DFT results

1. low quartz (SiO2), C_O-C_O associate, charge +1, spin 1/2, about C1 symmetry, nucleus: Si with 3 O at 1.60 to 1.61 Å and 1 C at 1.87 Å, 1.87 Å from the atom with the most spin: r2SCAN on HSE06 geometries (remark: this charge is never the stable one) spin-up minus spin-down electron count in the atom's Voronoi cell 0.027 electrons
2. GaN, H_i-Li_Ga associate, charge -1, C3v symmetry, atom: the defect's H, with 1 N and 1 Li as neighbours: r²SCAN N–H–Li bond angle 180 degrees